Computed values

We ran optB88-vdW//rev-vdW-DF2 on the reaction AlCpCl* → AlCl* + (Cp)* on Al-terminated Ni2Al3(10-11) (remark: the same calculation in rev-vdW-DF2 missed its lab check; the saddle has no imaginary mode on a rigid slab) and found that its forward barrier E_a,fwd, referenced to the adsorbed reactant is 0.52 eV.
We ran RPBE//rev-vdW-DF2 on H atom transfer from adsorbed Mo(OH)Cl4 to the Si-terminated Mo5Si3(110) surface, leaving MoOCl4* and found that its forward barrier E_a,fwd, referenced to the adsorbed reactant is 0.87 eV.
We ran r2SCAN+rVV10//rev-vdW-DF2 on the elementary step HCOOH* → HCO* + OH* on Mo(321) at an F precoverage of 10.8 nm⁻² (lateral cell area: 1.11 nm²) (remark: the same calculation in rev-vdW-DF2 missed its lab check on clean surfaces' barriers) and found that its forward barrier E_a,fwd, referenced to the adsorbed reactant is 0.39 eV and its transition-state energy relative to that on the clean surface, both referenced to the gas phase is 1.36 eV.
When the reaction SiClI2* → SiI2* + Cl* on Mo/Si-terminated tetragonal MoSi2(110) is calculated with r2SCAN+rVV10//rev-vdW-DF2 (remark: the same calculation in rev-vdW-DF2 missed its lab check), the forward barrier E_a,fwd, referenced to the adsorbed reactant is 0.57 eV.
We ran RPBE//rev-vdW-DF2 on RhCl(CO)2* → Rh(CO)2* + Cl* on Rh(211) precovered with 10.3 B/nm² (lateral cell area: 1.07 nm²) (remark: it may split as it lands) and found that its forward barrier E_a,fwd, referenced to the adsorbed reactant is 0.33 eV.
When the reaction Ir(EtCp)(CO)2* → Ir(CO)2* + (EtCp)* on Ir(111) precovered with 5.6 CO per nm² (1.61 nm² cell) is calculated with r2SCAN+rVV10//rev-vdW-DF2 (remark: the same calculation in rev-vdW-DF2 missed its lab check on clean surfaces' barriers), the forward barrier E_a,fwd, referenced to the adsorbed reactant is 0.22 eV.
When CH3NH* → CH2NH* + H* on Al/Ru-terminated RuAl(110) is calculated with rev-vdW-DF2 (remark: this method missed its lab check), the forward barrier E_a,fwd, referenced to the adsorbed reactant is 0.47 eV.
We ran RPBE//rev-vdW-DF2 on the reaction Ru(acac)2(CO)2* → Ru(CH3C(O)CHC(CH2)O)(acac)(CO)2* + H* on Ru(10-15) precovered with 5.9 Al per nm² (1.69 nm² cell, acac: acetylacetonate) and found that its forward barrier E_a,fwd, referenced to the adsorbed reactant is 0.67 eV and its transition-state energy referenced to the vapor-phase reactant is -0.76 eV.
When decomposition of adsorbed CH2NH2 to adsorbed CH2 and adsorbed NH2 on Co/Si-terminated CoSi2(110) is calculated with RPBE//rev-vdW-DF2, the forward barrier E_a,fwd, referenced to the adsorbed reactant is 1.05 eV.
We ran RPBE//rev-vdW-DF2 on the reaction TiI4* → TiI3* + I* on Al-terminated γ-TiAl(110) precovered with 3.7 CH3CH(CH2)CH3 per nm² (lateral cell area: 1.37 nm²) (remark: the surface itself rearranges; an adsorbed state may be short-lived; the layer rearranges into a higher form than its reference, and a lower one may exist; may include a further rebuilding of the surface; DFT didn't follow the whole path; the reactant is unbound in this method, so this means little) and found that its forward barrier E_a,fwd, referenced to the adsorbed reactant is 2.64 eV.
We ran optB88-vdW//rev-vdW-DF2 on CCC(ads) → C2(ads) + C(ads) on Ni(111) (remark: the same calculation in rev-vdW-DF2 missed its lab check; the surface itself rearranges) and found that its forward barrier E_a,fwd, referenced to the adsorbed reactant is 1.46 eV.
When the reaction CH3CH2C* → CH3CHC* + H* on Al-terminated D023-ZrAl3(110) is calculated with RPBE//rev-vdW-DF2, the forward barrier E_a,fwd, referenced to the adsorbed reactant is 0.75 eV.
When the reaction Al(iPr-amd)I* → AlI* + iPr-amd* on Al/Cu-terminated θ-CuAl2(101) (iPr-amd: N,N'-diisopropylacetamidinate) is calculated with r2SCAN+rVV10//rev-vdW-DF2 (remark: the same calculation in rev-vdW-DF2 missed its lab check), the forward barrier E_a,fwd, referenced to the adsorbed reactant is 1.38 eV.
We ran r2SCAN+rVV10//rev-vdW-DF2 on Al(CH3)2Cl* → Al(CH3)2* + Cl* over Al/Ni-terminated NiAl(110) carrying 2.4 dmap/nm² (1.64 nm² cell, dmap: 1-dimethylamino-2-propoxide) (remark: the same calculation in rev-vdW-DF2 missed its lab check on clean surfaces' barriers; the layer has a lower arrangement that the search missed) and found that its forward barrier E_a,fwd, referenced to the adsorbed reactant is 0.25 eV.
We ran optB88-vdW//rev-vdW-DF2 on Al(acac)(CH3)(a) → Al(acac)(a) + CH3(a) at Pt(111) (acac: acetylacetonate) (remark: the same calculation in rev-vdW-DF2 missed its lab check) and found that its forward barrier E_a,fwd, referenced to the adsorbed reactant is 0.09 eV.
When cleavage of SiH3Cl* into SiH2Cl* + H* on a δ-Ni2Si(100) slab (cell axes b < a < c) terminated by Ni and pre-covered by 13.4 Si per nm² (lateral cell area: 1.05 nm²) is calculated with r2SCAN+rVV10//rev-vdW-DF2 (remark: the same calculation in rev-vdW-DF2 missed its lab check on clean surfaces' barriers; the surface itself rearranges), the forward barrier E_a,fwd, referenced to the adsorbed reactant is 0.44 eV, the activation energy of the reverse reaction from the separately adsorbed products is 2.28 eV and the transition-state energy referenced to the vapor-phase reactant is 0.05 eV.
When the elementary step SiClI2* → SiClI* + I* on the Si-terminated (210) surface of HfSi (cell with b < c < a) is calculated with r2SCAN+rVV10//rev-vdW-DF2 (remark: the same calculation in rev-vdW-DF2 missed its lab check), the forward barrier E_a,fwd, referenced to the adsorbed reactant is 0.07 eV.
When the elementary step Al(C2H5)3* → Al(C2H5)2* + C2H5* on RhAl(110) (Al/Rh termination) precovered with 4.0 C2H5 per nm² (lateral cell area: 1.01 nm²) is calculated with RPBE//rev-vdW-DF2 (remark: it may split as it lands; the barrier may be too high, as the path starts above the reactants' lowest state; the layer rearranges into a higher form than its reference, and a lower one may exist; the saddle is mainly another motion than the bond's breaking; the reactant is unbound in this method, so this means little), the forward barrier E_a,fwd, referenced to the adsorbed reactant is 0.84 eV.
When the elementary step SiCl2F* → SiClF* + Cl* on the Si-terminated ZrSi2(021) surface, axes c < a < b is calculated with RPBE//rev-vdW-DF2 (remark: the saddle has no imaginary mode on a rigid slab; the barrier may be too low, as DFT didn't follow the whole path), the forward barrier E_a,fwd, referenced to the adsorbed reactant is 0.60 eV.
We ran optB88-vdW//rev-vdW-DF2 on Hf(NH2)Br4* → Hf(NH)Br4* + H* on Hf/N-terminated HfN(100) (remark: the same calculation in rev-vdW-DF2 missed its lab check) and found that its forward barrier E_a,fwd, referenced to the adsorbed reactant is 1.39 eV.
When the reaction Cu(vtms)* → Cu* + vtms* on Al/Cu-terminated η2-CuAl(001) (axes b < c < a) (vtms: vinyltrimethylsilane, SiC5H12) is calculated with r2SCAN+rVV10//rev-vdW-DF2 (remark: the same calculation in rev-vdW-DF2 missed its lab check; DFT didn't follow the whole path), the forward barrier E_a,fwd, referenced to the adsorbed reactant is 0.52 eV.
We ran r2SCAN+rVV10//rev-vdW-DF2 on the reaction NiCp(NO)* → Ni(cyclo[CCHCHCHCH])(NO)* + H* on Ni/Si-terminated NiSi(111) precovered with 2.6 N(CH3)2 per nm² (lateral cell area: 1.16 nm²) (remark: the same calculation in rev-vdW-DF2 missed its lab check on clean surfaces' barriers; the layer rearranges into a higher form than its reference, and a lower one may exist; an adsorbed state may be short-lived; a lower path may have been missed) and found that its forward barrier E_a,fwd, referenced to the adsorbed reactant is 1.63 eV.
When I transfer from adsorbed SiI2N(C(CH3)(NCH(CH3)2))(CH(CH3)2) to the Co/Si-terminated CoSi(100) surface (forming SiIN(C(CH3)(NCH(CH3)2))(CH(CH3)2)* and I*) is calculated with RPBE//rev-vdW-DF2 (remark: close to its periodic image, so may depend on the cell's size), the forward barrier E_a,fwd, referenced to the adsorbed reactant is 0.16 eV.
We ran rev-vdW-DF2 on the reaction SiHCl3* → SiCl3* + H* on Si-terminated C54-TiSi2(111) precovered with 3.9 (Cp) per nm² (lateral cell area: 1.82 nm²) (remark: this method missed its lab check on clean surfaces' barriers; the layer has a lower arrangement that the search missed; DFT didn't follow the whole path; the saddle is mainly another motion than the bond's breaking) and found that its forward barrier E_a,fwd, referenced to the adsorbed reactant is 1.76 eV and its transition-state energy referenced to the vapor-phase reactant is 1.38 eV.